We ran PET-MAD-S 1.6 (machine-learned potential) on the (010) NbMo4 surface [Fmmm] (6.7 Å thin film) and found that its surface energy is 2.83 J/m². We ran GGA-PBEsol on the (11-20) In2Ga2AsSb3 surface [P3m1] (6.6 Å thin film) and found that its surface energy is 0.39 J/m². We ran GGA-PBEsol on the (001) YRuO4 surface [P21/c] (10.8 Å thin film) and found that its surface energy is 1.11 J/m². When the (010) CsLiCd3O4 surface [Cm] (3.7 Å thin film) is calculated with TM (remark: doubtful: it includes the strain energy of another functional's geometry), the surface energy is 0.62 J/m². When the (010) M-type terbium orthotantalate surface (10.9 Å thin film) is calculated with MACE-MPA-0 (machine-learned potential), the surface energy is 1.18 J/m². We ran PET-MAD-S 1.6 (machine-learned potential) on the (110) surface of Li2CaBr4 [C2/m] (12.1 Å film) and found that its surface energy is 0.26 J/m². When the (001) D0a NbNi3 surface (9.0 Å thin film) is calculated with HSE (remark: doubtful: it includes the strain energy of another functional's geometry), the surface energy is 2.65 J/m². When the (100) BaAu2ZnIn surface [I-4m2] (6.7 Å thin film) is calculated with vdW-DF3-opt2 (remark: doubtful: it includes the strain energy of another functional's geometry), the surface energy is 0.80 J/m². When a (001) slab of tolovkite (IrSbS) [P213] (15.1 Å thin film) is calculated with HSE, the surface energy is 1.31 J/m². When the (110) surface of Sc2Cu2Sn [Cmmm] (7.9 Å film) is calculated with GGA-PBEsol, the surface energy is 1.63 J/m². We ran PET-OMAD-S (machine-learned potential) on the (010) Ba4Ag2N surface [P21/m] (3.8 Å thin film) (remark: doubtful: the cells may differ in a second way, such as a distortion that only some of them made, so their differences needn't come from the stated change) and found that its surface energy is 0.26 J/m². When the (10-10) Rb2LiCrBr6 surface [P-3m1] (12.6 Å thin film) is calculated with DFT-LDA (remark: doubtful: it includes the strain energy of another functional's geometry), the surface energy is 0.18 J/m². When the (11-20) surface of La2FePdO6 [R-3] (11.3 Å film) is calculated with PET-OMat-S (machine-learned potential) (remark: not the ground state), the surface energy is 0.62 J/m². We ran r2SCAN+D4 on the (100) CaAl2Te4 surface [P4/nbm] (8.0 Å thin film) (remark: doubtful: it includes the strain energy of another functional's geometry) and found that its surface energy is 0.24 J/m². When the (10-10) surface of Mg3IrCu2 [P-3m1] (3.8 Å film) is calculated with SevenNet-l3i5 (machine-learned potential), the surface energy is 1.08 J/m². When the (110) PtNi2CuAl4 surface [P4mm] (10.3 Å thin film) is calculated with HSE03 (remark: doubtful: it includes the strain energy of another functional's geometry), the surface energy is 1.34 J/m². We ran GAM on the (001) monoclinic cobalt metagermanate surface (7.4 Å thin film) (remark: doubtful: it includes the strain energy of another functional's geometry) and found that its surface energy is 1.08 J/m². When the (100) YPd2Si surface [Pnma] (10.9 Å thin film) is calculated with r²SCAN, the surface energy is 1.73 J/m². We ran GGA-PBEsol on the (110) Fe5Al4Si surface [P4/mmm] (8.0 Å thin film) and found that its surface energy is 2.34 J/m². We ran SevenNet-l3i5 (machine-learned potential) on the (11-20) Au2AgZn surface [R-3m] (4.3 Å thin film) and found that its surface energy is 0.85 J/m². When the (001) VNbO4 surface [I41/a] (12.6 Å thin film) is calculated with PET-OMat-S (machine-learned potential) (remark: doubtful: the cells may differ in a second way, such as a distortion that only some of them made, so their differences needn't come from the stated change), the surface energy is 0.43 J/m². When the (100) Sc3CAs surface [Cmcm] (5.3 Å thin film) is calculated with vdW-DF2 (remark: doubtful: it includes the strain energy of another functional's geometry), the surface energy is 1.57 J/m². When the (010) ScTeSe surface [Cmcm] (21.7 Å thin film) is calculated with GGA-PBEsol, the surface energy is 0.54 J/m². We ran HSE on the (10-10) surface of Ca4Pt3Ag [R-3m] (5.7 Å film) (remark: doubtful: it includes the strain energy of another functional's geometry) and found that its surface energy is 0.77 J/m². When the (110) TaAuAg surface [P4/nmm] (4.0 Å thin film) is calculated with HISS (remark: doubtful: it includes the strain energy of another functional's geometry), the surface energy is 1.68 J/m². When the (100) germanium oxide surface [Pna21] (5.2 Å thin film) is calculated with r²SCAN, the surface energy is 0.72 J/m². We ran PET-OMat-S (machine-learned potential) on the (11-20) MgCd2HgTe4 surface [R3m] (9.2 Å thin film) and found that its surface energy is 0.19 J/m². We ran DFT-LDA on the (110) YScN2 surface [I41/amd] (16.6 Å thin film) (remark: doubtful: it includes the strain energy of another functional's geometry) and found that its surface energy is 2.42 J/m². When the (001) Sc4AsSe4 surface [I4/m] (8.1 Å thin film) is calculated with MACE-MPA-0 (machine-learned potential), the surface energy is 0.38 J/m². When the (100) CdHg2S3 surface [Imm2] (10.4 Å thin film) is calculated with HSE, the surface energy is 0.27 J/m². When the (11-20) 2H delafossite YCuO2 surface (8.8 Å thin film) is calculated with HISS (remark: doubtful: it includes the strain energy of another functional's geometry), the surface energy is 1.14 J/m². When the (10-11) Cu2Ni3Ge2 surface [R-3m] (10.1 Å thin film) is calculated with r2SCAN+rVV10, the surface energy is 2.16 J/m².